Simulation summary

1. wet-etch reaction in which aqueous HF₂⁻ breaks the Si-Si bond of silicon modeled as a Si(SiH₃)₂(OH)-SiH₃ cluster, 3 added explicit waters, c(etchant) = 1 mol/L, along the associative path: PBE0-D3(BJ)/SMD//B3LYP-D4 (remark: this method missed its lab check) free energy of the pre-reaction complex with respect to the isolated reactants at 25 °C 16.3 kJ/mol, activation free energy from the separated reactants to the first transition state (Si–F bond formation) at 25 °C 59.8 kJ/mol, Gibbs free energy of the first intermediate (adduct) relative to the separated reactants at 25 °C 50.1 kJ/mol, free energy of intermediate 2, with the bond cleaved and a new group on the centre, relative to the isolated reactants at 25 °C 68.0 kJ/mol, Gibbs free energy change at 25 °C from the separated reactants to the third transition state (2 H transfers) 73.9 kJ/mol, G_rel of the product complex (25 °C, reference: infinitely separated reactants) -57.3 kJ/mol